Simulation summary

* Ba2Mg4GaSn3 [P-4m2, No. 115]: PBEsol mean density of states in a window of roughly ±0.4 eV centred on E_F 0.359 states/eV per atom
* Hf3Rh2NiGa2Al [Cm], neutral Hf vacancy (site 2 of 2), 27-atom cell: r2SCAN+SOC mean density of states in a window of roughly ±0.4 eV centred on E_F 0.548 states/eV per atom